DFT results

Calculations on cobalt impurity atoms dissolved in orthorhombic NiSi (nickel monosilicide) in Pnma, #62 (chemical potentials bounded by the elemental phases or spontaneous vacancy formation, competing compounds not considered) with RPBE on r2SCAN geometries (remark: the same calculation in r2SCAN missed its lab check; this route is in doubt) yield a Ni-rich equilibrium activation enthalpy of diffusion via V_Si, with its most stable site as the zero of energy of 2.38 eV and an equilibrium activation energy for diffusion by the Si vacancy mechanism, relative to its most stable site (Si-rich limit) of 5.16 eV.

Calculations on germanium impurity atoms dissolved in tetragonal MoSi2 (molybdenum disilicide) in I4/mmm, #139 (chemical potentials bounded by the elemental phases or spontaneous vacancy formation, competing compounds not considered) with PBEsol on r2SCAN geometries (remark: the same calculation in r2SCAN missed its lab check; may not be converged with the cell's size; this route is in doubt) yield a Mo-rich equilibrium activation enthalpy of diffusion via V_Si, with its most stable site as the zero of energy of 2.23 eV and an equilibrium activation energy for diffusion by the Si vacancy mechanism, relative to its most stable site (Si-rich limit) of 3.13 eV.

With r2SCAN meta-GGA, we obtain for tin impurity atoms dissolved in orthorhombic TiSi2 (titanium disilicide) in Fddd, #70 (chemical potentials bounded by the elemental phases or spontaneous vacancy formation, competing compounds not considered) (remark: this method missed its lab check) a Ti-rich equilibrium activation enthalpy of diffusion via V_Si, with its most stable site as the zero of energy of 2.11 eV and an equilibrium activation energy for diffusion by the Si vacancy mechanism, relative to its most stable site (Si-rich limit) of 2.91 eV.

Calculations on dissolved Cu in TaSi2 in P6222 (rich limits set by the pure elements or spontaneous vacancies, ignoring other compounds) with PBEsol on r2SCAN geometries (remark: the same calculation in r2SCAN missed its lab check) yield a Ta-rich equilibrium activation enthalpy of diffusion via V_Si, with its most stable site as the zero of energy of 2.61 eV and an equilibrium activation energy for diffusion by the Si vacancy mechanism, relative to its most stable site (Si-rich limit) of 3.49 eV.